DFT results

Q: What does PBEsol ΔSCF on r²SCAN geometries give for interstitial W in 4H-silicon carbide (4H polytype, charge +4, atom: W with 6 C at 1.87 to 2.67 Å and 5 Si at 2.26 to 2.49 Å, part of the defect) (remark: such values missed their lab check, which had only other elements)?
A: The core-level W 4f binding-energy shift (relative to interstitial W at charge 0) is 3.76 eV.